Simulation summary

Cu₁₁Mg₂BeInSn₅Te₂₀ (P1); r2SCAN+rVV10; bulk modulus B0: 53 GPa
LuHfF7 (P21/c); r2SCAN; shear modulus of elasticity: 39 GPa; Young's modulus: 94 GPa
zinc germanium nitride (P-4m2); HSE06; magnetic moment per atom: 0.0 μB per atom
Ca₂ZnGa (P2₁/m); r2SCAN; heat of formation: -0.4 eV per atom
CeZnZr₃N₆ (Cmc2₁), neutral N-site vacancy; r2SCAN (remark: unsure); change in net magnetic moment per vacancy: 0.00 μB
BaPbHfTiO₆ (R3m); r2SCAN; magnetic moment per atom: 0.0 μB per atom
Mo₈NiP₃ (P1); r2SCAN; mass per unit volume: 9.02 g/cm³; energy above the lowest-energy combination of other phases: 29 meV per atom; cohesion energy: 5.34 eV per atom; DOS(EF): 0.61 per eV per atom
WMn4Ge4 (I4/m); r2SCAN; heat of formation: 0.1 eV per atom
Co₁₁Ga (P-3m1); r2SCAN; bulk modulus B0: 199 GPa
Cs₂HfO₂(O₂) (C2/c); HSEsol; heat of formation: -2.2 eV per atom
IrCu₁₇P₉ (I-4m2); r2SCAN; cell volume per atom: 14 Å³/atom
CdF₂·2H₂O (C222₁); HSE06; calculated lowest direct bandgap: 5.73 eV
VSb2 (Pnnm), no spin; r2SCAN; heat of formation: 0.1 eV per atom
Ag₁₁AlTcO₄(PO₄)₃ (P1); r2SCAN; shear modulus of elasticity: 10 GPa; Young's modulus: 29 GPa
(221)-oriented ZrIr₂Zn surface (Cmcm); r2SCAN; electron work function: 4.6 eV
(10-10)-oriented V₄P₃S surface (P6₃/mmc); RPBE; RPBE adsorption energy of H: -0.13 eV